Computed values

hydroxylated rutile SnO2(110) with 4.7 terminal OH and 4.7 bridging OH per nm², reaction O-H* + SiH3(NiPr2) → O-SiH3* + HNiPr2 (first ligand exchange), 1.29 nm² surface cell / r2SCAN+rVV10 (remark: sensitive to the slab's thickness) / zero-point correction to the adsorption energy before reaction: 0.00 eV
o-HfO2 in Pca2_1, #29, tantalum-silicon pair (Ta_Hf–Si_Hf), charge -2, spin 1/2, about C1 symmetry, nucleus: Hf with 7 O at 2.05 to 2.30 Å, 3.47 Å from the atom with the most spin / PBEsol on HSE06 geometries (remark: hardly checked against measurements for such a metal; the electron may be partly the host's own; the isotropic part lacks core polarization) / isotropic ¹⁷⁷Hf hyperfine coupling a: 13.8 MHz / axial ¹⁷⁷Hf hyperfine coupling b (A∥ = a + 2b): -0.28 MHz
isolated Cu atom on Pt(111) precovered with 1/4 monolayer of S / transition-state theory on PBEsol with r2SCAN+rVV10's prefactor (remark: not checked against measurements; the added element's arrangement is assumed) / rate per path of hopping in the easiest direction (25 °C): 8.2e+06 s⁻¹ / rate per path of hopping in the easiest direction (100 °C): 1.1e+08 s⁻¹ / rate per path of hopping in the easiest direction (250 °C): 1.9e+09 s⁻¹ / rate per path of hopping in the easiest direction (400 °C): 9.6e+09 s⁻¹
N dangling bond (backed by two Si) with added OH near the interface of Si4O5N2 on Si(001), 4.5 Å into the a-Si4O5N2 from interface 2 / HISS (remark: one site in one model; shallow levels aren't counted; a lower structure may be missing) / stable charge across the gap of Si: 0.00 e
AlN(0001):H, neutral Sc atom on Al's site, H adatoms at 0.75 per surface atom, 1.00 nm² cell / r2SCAN+rVV10 (remark: includes a rearrangement of the surface) / mean length of the Sc atom's bonds to the host (in the top atomic layer (a covered site)): 2.09 Å / mean length of the Sc atom's bonds to the host (in the top atomic layer (a threefold site)): 2.07 Å / mean length of the Sc atom's bonds to the host (in the third atomic layer): 2.06 Å / mean length of the Sc atom's bonds to the host (in the fifth atomic layer): 2.06 Å
H-occupied O vacancy in amorphous In-Ga oxide with In:Ga = 1:2, average of 6 sites, each surrounded by 1 In + 2 Ga / HSE (remark: a learned potential made the glass; not checked against measurements) / lowest single-hop barrier (charge +1, from H on metal to a hydroxyl): 1.18 eV
Pt in place of one Si atom 3.4 Å below the Si/Ti-terminated TiSi(210) surface, axes b < c < a / r2SCAN+rVV10 on rescaled rev-vdW-DF2 geometries (remark: the same calculation in rev-vdW-DF2 missed its lab check on pure metals) / substitution energy (Pt taken from solid Pt, Si returned to solid Si): 0.35 eV / segregation energy (from the like site 5.0 Å deep, negative if this site is favored): -0.07 eV
decomposition of adsorbed Rh(CH2CHCH2)(CO)2 to adsorbed Rh(CO)2 and adsorbed CH2CHCH2 on Rh(111) with 7.9 preadsorbed O atoms per nm², surface cell area 1.01 nm² / rev-vdW-DF2 (remark: this method missed its lab check on clean surfaces' barriers; the layer rearranges into a higher form than its reference, and a lower one may exist; the search may have missed a lower arrangement of the layer; DFT didn't follow the whole path) / activation barrier from the adsorbed reactant: 1.80 eV / energy of the transition state relative to the gas-phase reactant: -0.26 eV / energy of the transition state less that on the clean surface, both relative to the gas: 2.48 eV
N on Si's site with added H near the interface of HfO2 on Si(001), 1.8 Å into the Si from interface 1, the upper (001) face of Si against HfO2 / HISS (remark: one site in one model; includes a wider rearrangement of the stack; its depth differs with its charge; not checked against measurements) / passivation reaction energy (negative if exothermic) exchanging atoms with H2 molecules (Fermi level at mid-gap of Si): -1.46 eV
a single O adatom on W(100) / r2SCAN+rVV10 (remark: the slab's magnetism may be an artefact) / distance to the nearest W atom (at the easiest hop's saddle): 1.74 Å / height above the clean surface's outermost atom (at the easiest hop's saddle): 1.89 Å / Bader charge (at the easiest hop's saddle): -0.97 e / magnitude of its Hirshfeld spin moment (at the easiest hop's saddle): 0.00 μB
clean Cu(111), reaction SiCl4 → SiCl3* + Cl* (dissociative adsorption), 0.88 nm² surface cell / transition-state theory on rev-vdW-DF2//r2SCAN+rVV10 (remark: r2SCAN+rVV10 missed its lab check on barriers) / log10 of the rate of crossing the barrier in s⁻¹ (from the gas at 1 Torr, per free site, 100 °C): -4.6 / log10 of the rate of crossing the barrier in s⁻¹ (from the gas at 1 Torr, per free site, 200 °C): -3.2 / log10 of the rate of crossing the barrier in s⁻¹ (from the gas at 1 Torr, per free site, 300 °C): -2.2 / log10 of the rate of crossing the barrier in s⁻¹ (from the gas at 1 Torr, per free site, 400 °C): -1.4 / log10 of the rate constant of crossing the barrier in s⁻¹ (from the adsorbed state, 100 °C): 2.1 / log10 of the rate constant of crossing the barrier in s⁻¹ (from the adsorbed state, 200 °C): 4.4
InGaZnO4 (amorphous, low density, 5.24 g/cm³), O atom (neighbours Ga at 1.82 Å (which has 4 O), Zn at 1.94 Å (4 O), Zn at 1.96 Å (4 O)), quenched, defect-free, sample ID 7, 1 eV broadening applied, energy calibrant: measured ZnO peak / r2SCAN with half a core hole (remark: not checked against measurements; a learned potential made the glass) / peak cross-section of the O K-edge absorption (1st of 2 peaks): 1.17 Mb / peak cross-section of the O K-edge absorption (2nd of 2 peaks): 0.44 Mb
gaseous SiF3O, name: trifluorosiloxy radical / G0W0@ωB97X-D3(BJ)//ωB97X-D3(BJ) (remark: not checked against measurements) / binding energy of occupied level 13 (counted from the highest, with levels of like energy grouped): 33.0 eV / binding energy of occupied level 14 (counted from the highest, with levels of like energy grouped): 38.5 eV / binding energy of occupied level 15 (counted from the highest, with levels of like energy grouped): 39.4 eV
reaction NiO(tmeda)* → Ni(tmeda)* + O* on Ni(111), tmeda: tetramethylethylenediamine / r2SCAN+rVV10//rev-vdW-DF2 (remark: the same calculation in rev-vdW-DF2 missed its lab check; the saddle has no imaginary mode on a rigid slab; the top lies below the separated reactants or products) / activation barrier from the adsorbed reactant: -0.10 eV
the reaction Ni(EtCp)2(g) + 1/2 Si2H6(g) → NiSi(s) + 2 cyclo[C(CHCH3)CHCHCHCH](g) + 5/2 H2(g) / optB88-vdW//rev-vdW-DF2 (remark: this method missed its lab check, putting depositions too far uphill) / electronic reaction energy: 0.28 eV / reaction free energy with each gas at 1 bar (200 °C): -1.91 eV / reaction free energy with each gas at 1 bar (300 °C): -2.29 eV / reaction free energy with each gas at 1 bar (400 °C): -2.68 eV
short-circuited TiN(111)/Hf0.5Zr0.5O2(001)/TiN(111) capacitor with a polar Pca2_1 film and Ti-terminated electrodes, 8 cation layers, ordered alloy, rock-salt TiN pseudomorphic to the film, abrupt, single domain, P = 0 for cubic fluorite, 1/2 O vacancy per outermost top-interface cation, P pointing away from the top interface / PBEsol with a finer k-mesh on r2SCAN+rVV10 geometries (remark: the same calculation in HSE06 missed its lab check; the film became distorted at an interface) / electron barrier (interface that the polarization points toward): 0.33 eV
tetragonal perovskite BaTiO3, gold substitutional on titanium (Au_Ti) / r2SCAN with HSE06 band edges (remark: the perfect host is probably unstable at 0 K; a further charge may be stable) / highest stable charge: 1 e / lowest stable charge: -3 e
amorphous In-Ga-Zn oxide (In:Ga:Zn = 3:1:1), Zn atom (bonded to 3 O and 1 H; to 4 O without the defect; 1.82 Å from the defect) at an O vacancy holding one H (charge +1; as H on metal; the missing O was bonded to 2 In and 2 Zn; nearest metals Zn at 1.9 Å, Zn at 1.9 Å, In at 2.1 Å, In at 2.5 Å and Zn at 3.7 Å) / LAK on r2SCAN geometries (remark: such values missed their lab check; a learned potential made the glass) / quadrupole coupling C_Q of ⁶⁷Zn: 29.3 MHz
interstitial H in amorphous Sn-Zn oxide (Sn:Zn = 1:1) / HSE06 (relaxed in HSE06) (remark: a learned potential made the glass; probably too shallow; leaves out levels buried in the valence band) / standard deviation over sites of the filled Kohn-Sham level of H (charge -1): 0.18 eV
wurtzite-structure ZnO with 8.33% of its cation sites occupied by Ca, uniform switching path through layered-hexagonal, (0001) film, ε_biax = +1%, one quasirandom Zn44Ca4O48 cell / r²SCAN (remark: the same calculation in r2SCAN+rVV10 missed its lab check; real films switch at far lower fields) / intrinsic coercive field from the path's steepest slope (forward): 21.4 MV/cm / intrinsic coercive field from the path's steepest slope (backward): 21.4 MV/cm
bare ZrN(100) surface, ordered monolayer of the carboxylic acid C5H10O2 (R-COOH → RCOO* + ½ H2, R = butyl), Γ = 3.18 molecules nm⁻², 1/cell / rev-vdW-DF2 (remark: not checked against measurements) / reaction energy per molecule (from the uncoated surface and the gas, negative if favourable): -3.28 eV / reaction energy per area (from the uncoated surface and the gas, negative if favourable): -10.4 eV/nm² / work function of the uncoated surface: 2.73 eV
Mo((CH3)3CN)2Cl2 adsorbed on Mo(110) precovered with 14.3 Zn per nm², surface cell area 1.75 nm² / optB88-vdW//rev-vdW-DF2 (remark: the same calculation in rev-vdW-DF2 missed its lab check on clean surfaces; an adsorbed state may be short-lived) / adsorption energy (negative if bound): -1.59 eV
AlN(10-10), with one NH2 on each top Al and one H on each top N, reaction N-AlMe2* + NH2 → N-AlMe(CH2)* + NH3 (hydrogen abstraction by a radical; following N-H* + AlMe3 → N-AlMe2* + CH4; the grafted Al is bonded to one N and one NH2 of the surface), 0.93 nm² cell / r2SCAN+rVV10 / zero-point correction to the activation barrier (from the adsorbed state): -0.10 eV / zero-point correction to the adsorption energy before reaction: 0.08 eV
amorphous In-Zn oxide (In:Zn = 1:2), Zn atom (bonded to 4 O; 3.83 Å from the defect) at interstitial H (charge -1; as H on metal; nearest metals Zn at 1.8 Å, In at 1.9 Å, In at 2.3 Å, Zn at 2.8 Å and Zn at 3.2 Å) / LAK on r2SCAN geometries (remark: such values missed their lab check; a learned potential made the glass; usually not the lowest form at this charge; includes a lasting rearrangement of the glass; the sign means little, as η is near 1) / quadrupole coupling C_Q of ⁶⁷Zn: -10.0 MHz